Calculated properties

r2SCAN+rVV10 on rev-vdW-DF2 geometries predicts that an ordered monolayer of the sulfonic acid C6H6O3S (R-SO3H → RSO3* + ½ H2, R = phenyl) on bare W(110) surface (remark: not checked against measurements; a small difference, which magnifies errors) has a reaction energy per added molecule (on going from 3.54 to 4.04 per nm², negative if favourable) of -4.1 eV and a reaction energy per added molecule (on going from 4.04 to 4.72 per nm², negative if favourable) of -3.5 eV.

r2SCAN+rVV10 gives an inhibitor layer of hexafluoroacetylacetone (enol) (bound by Hhfac + OH* → C5HO2F6* + H2O) on amorphous HfO₂ with 6.7×10¹⁴ OH/cm² (1.19 nm² supercell) (remark: this method missed its lab check on layers' densities and losses; one patch of a glass that a learned potential made) a reaction energy per added molecule (from 0 to 0.8 per nm²) of -0.91 eV, a reaction energy per added molecule (from 0.8 to 1.7 per nm²) of -0.94 eV, a reaction energy per added molecule (from 1.7 to 2.5 per nm²) of -0.77 eV and a reaction energy per added molecule (from 2.5 to 3.3 per nm²) of 0.26 eV.

optB88-vdW on rev-vdW-DF2 geometries gives an ordered monolayer of the carboxylic acid C12H24O2 (R-COOH → RCOO* + ½ H2, R = undecyl) on bare Cu(100) surface (remark: not checked against measurements; a small difference, which magnifies errors) a reaction energy per added molecule (on going from 3.94 to 4.51 per nm², negative if favourable) of -2.2 eV and a reaction energy per added molecule (on going from 4.51 to 5.26 per nm², negative if favourable) of -2.5 eV.

ωB97M-V//r2SCAN+rVV10 gives an inhibitor layer of phenol (bound by phenol → C6H5O* + H*, opening a bond of the surface) on methylated amorphous SiO₂ with 2.8 × 10¹⁴ Si-CH₃/cm² and 1.4 × 10¹⁴ OH/cm² (SiOCH model) (1.45 nm² supercell) (remark: r2SCAN+rVV10 missed its lab check on layers' densities and losses; one patch of a glass that a learned potential made; the slab may have a lower form; this layer may not form) a reaction energy per added molecule (from 0 to 0.7 per nm²) of -0.97 eV, a reaction energy per added molecule (from 0.7 to 1.4 per nm²) of -0.72 eV, a reaction energy per added molecule (from 1.4 to 2.1 per nm²) of -1.18 eV, a reaction energy per added molecule (from 2.1 to 2.8 per nm²) of -0.56 eV and a reaction energy per added molecule (from 2.8 to 3.4 per nm²) of -0.76 eV.

BEEF-vdW on rev-vdW-DF2 geometries gives an ordered monolayer of the carboxylic acid C3H6O2 (R-COOH → RCOO* + ½ H2, R = ethyl) on bare Mo(110) surface (remark: not checked against measurements; a small difference, which magnifies errors; at one density or more, a carboxylate has bent over, and binds through its carbon too) a reaction energy per added molecule (on going from 3.58 to 4.09 per nm², negative if favourable) of -1.7 eV and a reaction energy per added molecule (on going from 4.09 to 4.77 per nm², negative if favourable) of -1.4 eV.

optB88-vdW on rev-vdW-DF2 geometries gives an ordered monolayer of the thiol C10H5F17S (R-SH → RS* + H*, R = 1H,1H,2H,2H-perfluorodecyl, H* on a surface anion) on bare (0001) surface of α-Al₂O₃ (remark: not checked against measurements; a small difference, which magnifies errors; at one density or more, a surface atom has sunk, which raises the work function, and another form may be as low) a reaction energy per added molecule (on going from 2.04 to 2.56 per nm², negative if favourable) of -2.7 eV.

r2SCAN+rVV10 predicts that an inhibitor layer of acetone (bound by acetone → C3H5O* + ½ H2) on clean Ru(0001) surface (1.57 nm² supercell) (remark: this method missed its lab check on layers' densities and losses) has a reaction energy per added molecule (from 4.4 to 5.1 per nm²) of -0.16 eV.

r2SCAN+rVV10 gives an inhibitor layer of butanoic acid (bound by nPrCOOH → C4H7O2* + ½ H2) on bare TiN(100) (1.78 nm² cell) (remark: this method missed its lab check on layers' densities and losses; its electronic state is in doubt) a reaction energy per added molecule (from 0 to 0.6 per nm²) of -2.63 eV, a reaction energy per added molecule (from 0.6 to 1.1 per nm²) of -2.71 eV, a reaction energy per added molecule (from 1.1 to 1.7 per nm²) of -2.72 eV, a reaction energy per added molecule (from 1.7 to 2.2 per nm²) of -2.74 eV, a reaction energy per added molecule (from 2.2 to 3.4 per nm²) of -2.78 eV and a reaction energy per added molecule (from 3.4 to 3.9 per nm²) of -2.57 eV.